First-principles data

According to HISS, La on Hf's site next to interstitial H in monoclinic HfO2 in P21/c (net spin 0 μB at charge 0 and 1 μB at charge -1) (remark: one charge is never the lowest (negative U)) has a mass-weighted atomic displacement between the relaxed 0 and -1 charge states of 2.41 amu^½ Å and a maximum ionic displacement between the 0 and -1 charge states of 0.17 Å.
At the DD-r²SCAN level, a rhenium-for-silicon substitution in beta-Si₃N₄ (μ_tot(q = +1) = 2 μB, μ_tot(q = 0) = 1 μB) shows a mass-weighted atomic displacement between the relaxed +1 and 0 charge states of 1.74 amu^½ Å and a maximum ionic displacement between the +1 and 0 charge states of 0.11 Å.
According to HSE06, O_i point defect near the interface of a-Al₂O₃ on a-InGaZn₄O₇ (amorphous Al₂O₃ layer, 5.4 Å away from interface 2, bonded to 1 oxygen when the charge is +2 and to 4 aluminum when it is -2) (remark: one site in one model; one charge is only metastable; the glass itself may hold the carrier; the defect moves or rebonds away from this site; its depth differs with its charge; this method missed its lab check; includes rebonding) has a ΔQ between the relaxed geometries of charge states 0 and -1 of 18.8 amu^½ Å.
At the DD-r²SCAN level, a vacancy of Si in α-quartz SiO2 in P3221 (net spin 0 μB at charge 0 and 1 μB at charge -1, in a metastable form at charge -1) (remark: one charge is never the lowest (negative U)) shows a mass-weighted atomic displacement between the relaxed 0 and -1 charge states of 8.27 amu^½ Å and a maximum ionic displacement between the 0 and -1 charge states of 1.34 Å.
According to DD-r²SCAN, interstitial hydrogen in AlN (total magnetization (μB): 0 for q = +1, 1 for q = 0, metastable minimum for q = +1) (remark: one charge is never the lowest (negative U)) has a mass-weighted atomic displacement between the relaxed +1 and 0 charge states of 1.92 amu^½ Å and a maximum ionic displacement between the +1 and 0 charge states of 1.01 Å.
At the HSE06 level, interstitial H near the interface of nitrided SiO2 on the polar faces of 4H-SiC (3.5 Å into the amorphous SiO2 from interface 1, the Si face, (0001), of 4H-SiC against nitrided SiO2, bonded to 1 C at charge +1, bonded to 1 Si at charge -1) (remark: one site in one model; its depth differs with its charge; this method missed its lab check; includes rebonding) shows a ΔQ between the relaxed geometries of charge states +1 and -1 of 12.6 amu^½ Å.
According to HSE06, Ru on Ga's site in zinc-blende GaP in F-43m (net spin 1 μB at charge 0 and 2 μB at charge -1) (remark: the spin is unsure) has a mass-weighted atomic displacement between the relaxed 0 and -1 charge states of 2.15 amu^½ Å and a maximum ionic displacement between the 0 and -1 charge states of 0.11 Å.
At the HISS level, a nitrogen-for-oxygen substitution in InGaZnO₄ in P2/m (cation-ordered model, O sublattice site surrounded by 3 In + 1 Zn at 2.12 Å on average, spin moment 1 μB at charge +4 and 2 μB at charge +3, higher-energy local minimum at charge +3) (remark: it has rearranged away from the named sites; one charge is never the lowest (negative U); an unsure charge correction) shows a mass-weighted atomic displacement between the relaxed +4 and +3 charge states of 4.20 amu^½ Å and a maximum ionic displacement between the +4 and +3 charge states of 0.21 Å.
At the HISS level, interstitial H in wurtzite GaN in P63mc (net spin 1 μB at charge 0 and 0 μB at charge -1) (remark: one charge is never the lowest (negative U)) shows a mass-weighted atomic displacement between the relaxed 0 and -1 charge states of 2.21 amu^½ Å and a maximum ionic displacement between the 0 and -1 charge states of 0.25 Å.
At the HSE06 level, a Si vacancy close to the SiO₂/strained Si₀.₇₅Ge₀.₂₅(001) interface (in-plane lattice constant of Si) (2.0 Å into the Si₀.₇₅Ge₀.₂₅ from interface 2, site bonded to 4 Si) (remark: one site in one model; one charge is only metastable; the defect moves or rebonds away from this site; includes a wider rearrangement of the stack; not converged with the cell's size; this method missed its lab check; includes rebonding) shows a ΔQ between the relaxed geometries of charge states 0 and -2 of 7.7 amu^½ Å.
According to r2SCAN, interstitial H next to interstitial O in diamond cubic Si in Fd-3m (net spin 0 μB at charge +1 and 1 μB at charge 0) (remark: one charge is never the lowest (negative U)) has a mass-weighted atomic displacement between the relaxed +1 and 0 charge states of 0.77 amu^½ Å and a maximum ionic displacement between the +1 and 0 charge states of 0.08 Å.
According to r2SCAN, As on Si's site next to a vacancy of C in 4H-SiC in P63mc (on the hexagonal site of Si and the quasi-cubic site of C, net spin 0 μB at charge +3 and 1 μB at charge +2) (remark: the pair isn't bound at some charges) has a mass-weighted atomic displacement between the relaxed +3 and +2 charge states of 1.78 amu^½ Å and a maximum ionic displacement between the +3 and +2 charge states of 0.19 Å.